First-principles data

formula & space group & method & result \\
\hline
Pd$_2$TeSe & R3m, #160 & optB86b-vdW & D$_{calc}$ 8.29 g/cm^3; decomposition energy (negative if stable) 83 meV/atom; total DOS at the Fermi energy 0.56 per eV per atom \\
Sc$_4$B$_3$C & R$\bar{3}$m, #166 & DFT-r2SCAN & mean atomic volume 13.7 Å³/atom \\
Sb$_2$Si$_2$O$_7$ & P$\bar{3}$m1, #164 & r2SCAN+rVV10 & formation energy -2.19 eV per atom \\
Th$_2$ZrN$_3$Br$_3$ & Pmmn, #59 & r2SCAN+rVV10 & m$_e$* 0.45 m_e \\